DFT results

At the r2SCAN meta-GGA level, orthorhombic ZrO<sub>2</sub> (zirconia) [Pbca] shows an E<sub>form</sub> of -3.7 eV per atom. As measured, ZrO2 (phase not stated) has a formation enthalpy of -1095 kJ/mol, or -3.782 eV/atom (298 K).

According to r²SCAN+rVV10, Co2Ga2Rh3Te8 [P-3m1] has a ρ of 7.46 g/cm^3, an energy above the lowest-energy combination of other phases of 143 meV/atom, a cohesive energy of the solid of 3.83 eV per atom and a DOS at the Fermi level of 0.50 per eV per atom.

According to r²SCAN+rVV10, hexagonal KAc<sub>2</sub>Te<sub>3</sub> [P6<sub>3</sub>/mmc] has a ρ of 6.13 g/cm^3, an energy above the lowest-energy combination of other phases of 17 meV/atom, a cohesive energy of the solid of 4.43 eV per atom and a DOS at the Fermi level of 0.29 per eV per atom.

At the r²SCAN0 level, triclinic Sr<sub>15</sub>LaAcHf<sub>15</sub>O<sub>48</sub> [P1] shows a volume of 14 Å^3/atom.

At the r²SCAN+rVV10 level, the (211) face of cubic AlSb (aluminum antimonide) [F-43m] (remark: may be polar) shows a surface energy σ of 1.0 J m-2.

According to r2SCAN meta-GGA, the orthorhombic YPd (101) surface [Pnma] has a surface energy σ of 1.1 J m-2.

At the the study of doping limits (r²SCAN, against HSE06's band edges) level, orthorhombic Li<sub>2</sub>SiTeS<sub>2</sub> [Cmc2<sub>1</sub>] shows a VBM-referenced Fermi energy at the hole-doping limit of 0.81 eV, a depth of the n-type pinning level below the bottom of the conduction band of 0.71 eV and a minimum of the electron and hole doping limits of 0.71 eV.

According to r2SCAN meta-GGA, rhombohedral mercury titanate [R3c] has a ρ of 8.54 g/cm^3, an energy above the lowest-energy combination of other phases of 70 meV/atom and a cohesive energy of the solid of 4.82 eV per atom.

According to r²SCAN+rVV10, monoclinic NaSi<sub>4</sub>As<sub>5</sub> [P2<sub>1</sub>/m] has a ρ of 3.54 g/cm^3, an energy above the lowest-energy combination of other phases of 74 meV/atom and a cohesive energy of the solid of 3.71 eV per atom.

At the r2SCAN meta-GGA level, Hf2TiAlB4 [P63/mmc] shows a magnetization M of 0.0 μ_B/atom.

At the r²SCAN+rVV10 level, orthorhombic Rb<sub>5</sub>Li<sub>4</sub>CuMg<sub>2</sub>Zn<sub>3</sub>TeS<sub>9</sub> [Imm2] shows a G of 20 GPa and a Young modulus of 51 GPa.

According to r²SCAN+rVV10, wurtzite mercury sulfide has a magnetization M of 0.0 μ_B/atom.

At the r2SCAN meta-GGA level, tetragonal MgPd<sub>2</sub>Sb [I4/mmm] shows a ρ of 8.71 g/cm^3, an energy above the lowest-energy combination of other phases of 53 meV/atom, a cohesive energy of the solid of 3.68 eV per atom and a DOS at the Fermi level of 0.30 per eV per atom.

At the r2SCAN meta-GGA level, trigonal RbAlGeO<sub>4</sub> [P31c] shows an E<sub>form</sub> of -2.5 eV per atom.

According to r2SCAN meta-GGA, the (10-10) surface of KSnP [P63mc] has a surface energy σ of 0.6 J m-2.

At the r2SCAN meta-GGA level, monoclinic Tm<sub>3</sub>Sc<sub>2</sub>Ru<sub>2</sub> [C2/c] shows a ρ of 8.24 g/cm^3, an energy above the lowest-energy combination of other phases of 35 meV/atom and a DOS at the Fermi level of 0.69 per eV per atom.